DFT results

| Crystal | System | Theory | Remark | Result |
|---|---|---|---|---|
| amorphous SiO2 with 4.1 OH per nm² | reaction O-H* + (O)2Si(OEt)2* → (O)3Si(OEt)* + EtOH (later ligand exchange; following O-H* + Si(OEt)4 → O-Si(OEt)3* + EtOH and then O-H* + O-Si(OEt)3* → (O)2Si(OEt)2* + EtOH; the grafted Si is bonded to two O of the surface), 1.45 nm² cell | transition-state theory on HSE06-D3(BJ)//r²SCAN+rVV10 | r2SCAN+rVV10 missed its lab check on barriers; may be largely strain; one patch of a glass that a learned potential made | log₁₀ of the first-order rate constant for barrier crossing at 100 °C, in s⁻¹ -12.3; log₁₀ of the first-order rate constant for barrier crossing at 200 °C, in s⁻¹ -7.0; log₁₀ of the first-order rate constant for barrier crossing at 300 °C, in s⁻¹ -3.6; log₁₀ of the first-order rate constant for barrier crossing at 400 °C, in s⁻¹ -1.2 |
| (110) surface of silicon with every outermost atom terminated by a single hydrogen atom | etch step (*Si)(*SiH)2SiH + HF(g) + H2O(g) → (*Si)(*SiH)2SiF + H2(g) + H2O(g) (HF replacing H, with H2O as the proton's relay), in-plane cell area of 1.25 nm² | transition-state theory on HSE06-D3(BJ)//r²SCAN+rVV10 with a ωB97M-V cluster correction | r2SCAN+rVV10 missed its lab check on barriers | log10 k (k in s⁻¹, reaction from the adsorbed state, 25 °C) -13.2; log10 k (k in s⁻¹, reaction from the adsorbed state, 250 °C) -3.3; log10 k (k in s⁻¹, reaction from the adsorbed state, 600 °C) 1.8 |
| hydrogen-terminated Si(001)-2×1 surface | reaction Si2H6(g) + H* → Si2H5* + H2(g) (exchange with a surface group; the molecule's Si atom gives one of its own H atoms to the leaving group, and takes the surface's) at a surface Ge atom next to Ge, surface supercell of 2.36 nm² | transition-state theory on ωB97M-V//r²SCAN+rVV10 with a CCSD(T) cluster correction | not checked against measurements | log10 of the surface reaction rate constant in s⁻¹, starting from the adsorbed state, at 800 °C 2.9; log10 of the surface reaction rate constant in s⁻¹, starting from the adsorbed state, at 1000 °C 4.7 |